{"formula": "4H-SiC", "sg": "P63mc", "case": "interstitial Ni, 4H polytype, charge +2, spin 1, about C3v symmetry, nucleus: Ni with 6 C at 2.08 to 2.26 Å and 6 Si at 2.15 to 2.56 Å, part of the defect and with the most spin", "xc": "DD-PBE0 on HSE06 geometries", "remark": "transition-metal guests' couplings missed their lab check; the orbital term is left out, and may be large", "⁶¹Ni anisotropic hyperfine interaction constant b (A∥ = a + 2b) [MHz]": 0.89}
{"formula": "the gas-phase reaction LaEt3 + H2O → LaEt2(OH) + C2H6", "xc": "CCSD(T)//PBE0-D3(BJ)", "remark": "not checked against measurements; the reactants first form a complex; the barrier from the reactants' complex may be much higher", "apparent enthalpy barrier of the single step at 298 K, relative to infinitely separated reactants [kJ/mol]": -63.7}
{"formula": "B-Nb2O5", "sg": "No. 15", "case": "Al_Nb", "xc": "r2SCAN with HSE06 band edges", "remark": "a charge may not be stable; the host's gap is unsure; the carriers probably lie mostly on the host's atoms", "(0/−1) defect level above the top of the valence band [eV]": 1.09, "(0/−1) defect level below the bottom of the conduction band [eV]": 2.97, "(−1/−2) defect level above the top of the valence band [eV]": 1.17, "(−1/−2) defect level below the bottom of the conduction band [eV]": 2.89}
{"formula": "NH3-assisted hydrolysis of the Si–C bond in Si(OH)3-CH3 (a low-k organosilicate cluster model) in aqueous solution", "case": "3 further explicit waters, etchant at 1 mol/L, associative path", "xc": "ωB97M-V/SMD//B3LYP-D4", "remark": "this method missed its lab check", "in vacuo electronic energy contribution to the free energy of activation at 25 °C [kJ/mol]": 87.4, "continuum solvation component of the Gibbs free energy barrier at 25 °C [kJ/mol]": 13.3, "ΔZPE term of the free-energy barrier ΔG‡ at 25 °C [kJ/mol]": 7.6, "thermal enthalpy contribution to the Gibbs free energy of activation at 25 °C [kJ/mol]": -3.4, "−TΔS contribution to ΔG‡ at 25 °C [kJ/mol]": 57.7}
{"formula": "Pd2Be", "sg": "No. 139", "case": "r2SCAN structure", "xc": "HSE06 + Boltzmann transport with a constant mean free path", "remark": "the same calculation in r2SCAN missed its lab check; a component's sign depends on the scattering that is assumed", "normal Hall coefficient at 295 K (low field along a, negative for n-type conduction) [×10⁻¹⁰ m³/C]": -0.739, "low-field ordinary Hall coefficient RH at 295 K for B ∥ c [×10⁻¹⁰ m³/C]": 0.237, "direction-averaged ordinary low-field Hall coefficient RH at 295 K (negative for electrons) [×10⁻¹⁰ m³/C]": -0.413}
{"formula": "clean Mo(110)", "case": "reaction Hf(OiPr)4 → C12H27HfO4* + H* (by C-H scission; Hf(OiPr)4 = tetraisopropoxohafnium), 1.54 nm² cell, gas at 10 Pa", "xc": "transition-state theory on rev-vdW-DF2//r2SCAN+rVV10", "remark": "this method missed its lab check on sticking probabilities; with estimated vibrations", "common logarithm of the net per-site reaction rate in s⁻¹ at 150 °C, competition from other reactions ignored": 4.1, "common logarithm of the net per-site reaction rate in s⁻¹ at 250 °C, competition from other reactions ignored": 4.1, "common logarithm of the net per-site reaction rate in s⁻¹ at 350 °C, competition from other reactions ignored": 4.0, "common logarithm of the net per-site reaction rate in s⁻¹ at 450 °C, competition from other reactions ignored": 4.0}
{"formula": "reduced-density amorphous InGaZnO4 (ρ = 5.24 g cm⁻³)", "case": "In atom (bonded to 6 O and 1 H; to 5 O without the defect; 2.39 Å from the defect) at an O vacancy holding one H (charge -1; as H on metal; the missing O was bonded to 2 In and 1 Zn; nearest metals In at 1.6 Å, In at 1.8 Å, Zn at 2.2 Å, Zn at 2.6 Å and In at 3.4 Å)", "xc": "r2SCAN meta-GGA", "remark": "such values missed their lab check, which had only other elements; a learned potential made the glass; metals trap two of the electrons, and in HSE06 such forms are almost never as stable as charge +1", "¹¹⁵In quadrupole coupling C_Q (eQV_zz/h) [MHz]": -229, "EFG tensor asymmetry": 0.68}
{"formula": "abstraction ReCl5(g) + H(g) → ReCl4(g) + HCl(g)", "xc": "PBE0-D3(BJ)//ωB97X-D3(BJ)", "remark": "the same calculation in ωB97M-V missed its lab check on transition metals' reaction enthalpies; strong spin-orbit coupling is left out", "H(products) − H(reactants) at 298 K [kJ/mol]": -157.8}
{"formula": "hydrolysis of the Si–C bond in the SiCN cluster model Si(NH2)3-CH2SiH3 by H2O in aqueous solution", "case": "3 further explicit waters, in pure water, associative path", "xc": "LC-ωPBE-D3(BJ)/SMD//B3LYP-D4", "remark": "this method missed its lab check", "relative Gibbs energy of the pre-reactive complex (25 °C, separated reactants as zero) [kJ/mol]": 4.1, "Gibbs free energy change at 25 °C from the separated reactants to transition state 1 (Si-O bond-forming step) [kJ/mol]": 71.2, "Gibbs energy change from the separated reactants to the first intermediate (adduct) at 25 °C [kJ/mol]": -12.8, "free energy of the second transition state (Si-O bond formation with 2 hydrogen transfers) with respect to the isolated reactants at 25 °C [kJ/mol]": 79.4, "G_rel of intermediate 2 (adduct, 25 °C, reference: reactants at infinite separation) [kJ/mol]": 7.8, "Gibbs energy of the third transition state relative to the separated reactants (Si-C breaks and H transfer, 25 °C) [kJ/mol]": 109.9}
{"formula": "one adsorbed Cu atom at a B-type step (triangular microfacet) of Cu(111) with an alternating Cu–Ti step edge", "xc": "transition-state theory on RPBE with PBEsol's prefactor", "remark": "the same calculation in r2SCAN+rVV10 missed its lab check on barriers; the slab's magnetism may be an artefact; the added element's arrangement is assumed", "jump rate per path parallel to the step at its foot, 25 °C [s⁻¹]": 870, "jump rate per path parallel to the step at its foot, 100 °C [s⁻¹]": 70000, "jump rate per path parallel to the step at its foot, 250 °C [s⁻¹]": 1e+07, "jump rate per path parallel to the step at its foot, 400 °C [s⁻¹]": 1.7e+08}
{"formula": "amorphous Ga-Zn oxide (Ga:Zn = 1:1)", "case": "O atom (bonded to 1 Ga and 3 Zn at 1.89 to 2.08 Å), defect-free, quenched sample 1", "xc": "r2SCAN meta-GGA", "remark": "such values missed their lab check; a learned potential made the glass; the sign means little, as η is near 1", "C_Q(¹⁷O) [MHz]": -3.10, "EFG tensor asymmetry": 0.99}
{"formula": "polar Pca2₁ ZrO2 containing Sr on 6.25% of cation sites together with compensating O-site vacancies on 3.12% of O sites", "case": "stress-free, one quasi-random Zr30Sr2O62 cell, uniform polarization reversal with oxygen crossing the cation planes, through Pbcm", "xc": "r2SCAN+rVV10", "cell volume per cation at the saddle point [Å^3]": 33.81, "theoretical band gap (at the transition state) [eV]": 3.8}
{"formula": "C2H5 adsorbed on Co/Si-terminated CoSi(100)", "xc": "RPBE//rev-vdW-DF2", "remark": "the same calculation in rev-vdW-DF2 missed its lab check", "formation energy referenced to gas-phase CH4 and H2 [eV]": 1.48}
{"formula": "acid hydrolysis of the Ta–O bond in the Ta2O5 cluster model TaO(OH)2-OTaO(OH)2 by aqueous H3O⁺", "case": "1 further explicit water, etchant at 1 mol/L, hydrolysis", "xc": "ωB97M-V/C-PCM//B3LYP-D4", "remark": "this method missed its lab check; includes the metal's uptake of water; the metal may hold too few waters; with so few waters the separated reactants lie too high, so the etchant seems too reactive; forms with a further bridge, which can be much lower, were left out", "relative Gibbs energy of the pre-reactive complex (25 °C, separated reactants as zero) [kJ/mol]": -99.3, "ΔG of the product complex vs. separated reactants (25 °C) [kJ/mol]": 19.9}
{"formula": "fluorinated beta-Ga2O3(010), 11.6 F/nm²", "case": "reaction Ga* + 3 F* + 2 Zn(C2H5)2(g) → Ga vacancy + GaF(C2H5)2(g) + 2 ZnF(C2H5)(g) at a top Ga atom (originally bonded to 3 F and 2 O), 1.37 nm² cell", "xc": "HSE06-D3(BJ)//r2SCAN+rVV10", "remark": "r2SCAN+rVV10 missed its lab check on which materials etch; the surface is metastable, as it has a lower form", "energy change of the overall reaction per etched atom [eV]": 3.47}
{"formula": "rutile GeO2", "case": "V_Ge–F_O, charge -2, spin 1/2, about Cs symmetry, nucleus: F with 2 Ge at 1.90 to 1.91 Å, part of the defect, 3.97 Å from the atom with the most spin", "xc": "DD-PBE0 on HSE06 geometries", "¹⁹F isotropic hfc constant [MHz]": -0.15, "anisotropic ¹⁹F hyperfine constant b (A∥ = a + 2b) [MHz]": 1.05, "local spin population from Voronoi analysis [electrons]": 0.000}
{"formula": "MoO(OH)* on Si-terminated t-MoSi2(112)", "xc": "optB88-vdW//rev-vdW-DF2", "remark": "the same calculation in rev-vdW-DF2 missed its lab check; some starts fell apart, so it may be short-lived", "E_f [reference phases: Mo(s), H2O(g), H2(g)] [eV]": -1.83}
{"formula": "MnP-type NiSi", "case": "gold–vacancy pair moving on the nickel sublattice, path: the lowest for long-range travel along one line", "xc": "RPBE", "remark": "a rival form or path lies close; not checked against measurements", "activation volume for migration (positive when the barrier increases with pressure) [Å^3]": 3.3, "∂Em/∂ε_biax in the (001) plane, tensile strain positive [meV/%]": 1, "strain derivative of the migration barrier for uniaxial stress along [100] (tensile strain positive) [meV/%]": 16}
{"formula": "amorphous SiO2 with 4.1 OH per nm²", "case": "band of the symmetric Si-C stretch of CH3 bonded to Si (mixed with the motion of the slab's own bonds; one mode per cell) at the reacting site after the step O-H* + SiMe3(NMe2) → O-SiMe2(NMe2)* + CH4, 1.5 nm² cell", "xc": "r2SCAN+rVV10", "remark": "one small patch, and a learned potential made the glass; noisy force constants; the product may have lower forms; less sure, as it couples to atoms that were held", "relative contribution of the named vibration to the band [%]": 16}
{"formula": "TiN", "sg": "No. 225", "case": "F bound to the N vacancy, F next to 6 Ti and 12 N", "xc": "r2SCAN meta-GGA", "remark": "rough, from a coarse k-mesh", "V_rel [Å^3]": 4.9}
{"formula": "CO2 adsorbed on Ru(0001) precovered with 5.9 O per nm²", "case": "1.02 nm² cell", "xc": "rev-vdW-DF2", "Bader net charge Q_ads [e]": 0.00, "change in surface work function after adsorption [eV]": -0.33, "wavenumber of the stiffest harmonic adsorbate mode [cm-1]": 2325}
{"formula": "amorphous HfO2 with 6.7×10¹⁴ OH/cm²", "case": "reaction O-H* + HfCl4 → O-HfCl3* + HCl at a full inhibitor layer of (dimethylamino)trimethylsilane (bound by SiMe3(NMe2) + H* → SiC3H9* + C2H7N; 2.5 per nm²), less one molecule per cell,, 1.19 nm² cell, gas at 10 Pa", "xc": "transition-state theory on r2SCAN+rVV10", "remark": "not checked against measurements; from a constrained structure, not a true saddle; one patch of a glass that a learned potential made; the products lie above the transition state; with estimated vibrations", "Ea(from adsorbed state, 250 °C) in the Arrhenius rate law [eV]": 1.44, "log10 of the attempt frequency for reaction from the adsorbed state in s⁻¹ at 250 °C": 13.1, "log10 of the first-order rate constant for reaction of the adsorbed species, in s⁻¹, at 250 °C": -0.7, "log10 of the reaction probability per impingement at T = 250 °C": 0.0}
{"formula": "silicon dangling bond backed by two Si and one Ge near the interface of HfO2/SiO2 on Si0.5Ge0.5(001) biaxially strained to Si", "case": "0.6 Å into the Si0.5Ge0.5 from interface 4, the lower (001) face of Si0.5Ge0.5 against SiO2, total charge 0, reaction: Si• + H2 → Si-H + H", "xc": "LC-ωPBE", "remark": "one path at one site in one model; the released atom ends up bonded, not free; more than one step, with one saddle converged; the same calculation in HSE06 missed its lab check", "forward barrier height [eV]": 1.04}
{"formula": "OH-covered Cu2O(100) (5.6 bridging OH per nm²), a model for native Cu oxide", "case": "reaction O-[C3H9Si]* + HfCl4 → O-HfCl3* + [C3H9Si]Cl at a full inhibitor layer of (dimethylamino)trimethylsilane (bound by SiMe3(NMe2) + H* → SiC3H9* + C2H7N; 2.8 per nm²), less one molecule per cell,, 1.43 nm² cell, gas at 10 Pa", "xc": "transition-state theory on rev-vdW-DF2//r2SCAN+rVV10", "remark": "not checked against measurements; with estimated vibrations", "log10 of the first-order rate constant for reaction of the adsorbed species, in s⁻¹, at 250 °C": -7.8}
{"formula": "IrSi", "sg": "No. 62", "case": "N_i, most stable site, N next to 1 Si and 3 Ir, N taken from N2 gas", "xc": "PBEsol on rescaled r2SCAN geometries", "remark": "not checked against measurements", "heat of solution without zero-point correction [eV]": 1.65, "solution energy including r2SCAN zero-point energy [eV]": 1.69}
{"formula": "H-covered silicon (001) surface with 2×1 periodicity, apart from the reaction site, containing one subsurface Sb atom just under the reaction site", "case": "reaction Si2H6(g) → SiH3* + SiH3* (dissociative adsorption) at the two atoms of one dimer (bare Si and bare Si), 2.36 nm² cell", "xc": "r2SCAN+rVV10", "remark": "this method missed its lab check on barriers; a lower path may exist", "activation barrier relative to the adsorbed state [eV]": 1.40, "transition-state energy relative to the separated reactants [eV]": 0.99, "reverse barrier [eV]": 2.70, "Ea,overall (largest energy increase from any state to a later one) [eV]": 1.40}
{"formula": "polar orthorhombic (Pca21) HfO2 with Ti on 6.25% of the cation sites", "case": "(111) film at -1% biaxial strain, one quasi-random Hf30Ti2O64 cell", "xc": "DFT-LDA", "remark": "not checked against measurements", "a-axis length [Å]": 5.148, "b lattice parameter [Å]": 4.937, "c [Å]": 4.963}
{"formula": "reaction 2 Co(EtCp)2(g) + 9 Al(CH3)3(g) + 47/2 H2(g) → Co2Al9(s) + 14 C2H4(g) + 27 CH4(g)", "xc": "RPBE//rev-vdW-DF2", "remark": "this method missed its lab check, putting depositions too far uphill", "electronic energy of reaction [eV]": -21.52, "ΔrG at 200 °C, pi = 1 bar for every gas [eV]": -21.45, "ΔrG at 300 °C, pi = 1 bar for every gas [eV]": -22.11, "ΔrG at 400 °C, pi = 1 bar for every gas [eV]": -22.64}
{"formula": "RuAl", "sg": "No. 221", "case": "Ru_i, Ru-Ru dumbbell on Ru's site, oriented about ⟨010⟩", "xc": "r2SCAN + dilute-defect thermodynamics with r2SCAN vibrations", "remark": "not checked against measurements; uses lower magnetic states in which it wasn't relaxed", "log10 ceq (per lattice site) at 400 °C, stoichiometric composition": -36.8, "base-10 logarithm of the equilibrium number of defects per lattice site at 400 °C in off-stoichiometric material with 0.2 at.% excess aluminum": -38.8, "base-10 logarithm of the equilibrium number of defects per lattice site at 400 °C in off-stoichiometric material with 0.2 at.% excess ruthenium": -34.8}
{"formula": "amorphous In-Ga oxide (In:Ga = 1:5)", "case": "O atom (neighbours Ga at 1.86 Å (which has 4 O), Ga at 1.89 Å (5 O), In at 2.15 Å (4 O); 5.02 Å from the defect) at an O vacancy holding one H (charge 0; as H on metal; the missing O was bonded to 3 Ga; nearest metals Ga at 1.7 Å, Ga at 1.9 Å, Ga at 2.2 Å, In at 3.1 Å and Ga at 3.4 Å)", "xc": "HSE06 on r2SCAN geometries", "remark": "a learned potential made the glass; this form is never the stable one in HSE06", "s-projected atomic spin population (PAW sphere) [electrons]": 0.011, "α minus β p-electron population in the atom's PAW sphere [electrons]": 0.064}
{"formula": "rutile SnO2", "sg": "No. 136", "case": "V_O–Ga_Sn, charge +1, atom: O with 1 Ga at 1.98 Å and 2 Sn at 2.06 to 2.07 Å, 2.0 Å from the defect", "xc": "r2SCAN meta-GGA", "ground-state partial charge on oxygen from Bader analysis [e]": -1.28, "defect-induced change in the Bader charge on oxygen [e]": 0.01}
{"formula": "Si–N bond scission by aqueous HF/H3PO4 in the SiN_x model cluster Si(NH2)3-N(SiH3)2", "case": "3 further explicit waters, etchant at 1 mol/L, its parts already together, an alternative to the lowest path found, associative path", "xc": "r2SCAN-D4/SMD//B3LYP-D4", "remark": "this method missed its lab check; ωB97M-V's Si-N barriers are far below those from measured etch rates", "maximum Gibbs energy rise from the reactants or any minimum to a later transition state at 25 °C [kJ/mol]": 122.0}